Calculated properties

[r²SCAN] Al₂CuRh₃ (P4/mmm), neutral vacant aluminum site, supercell size: 24 atoms: mean outward displacement of first-shell atoms from the defect site = -0.036 Å, maximum host-atom displacement = 0.127 Å
[WC] Ga₃In₃LaY₂ (Amm2): N(E) within ~0.4 eV of EF = 0.578 states/eV per atom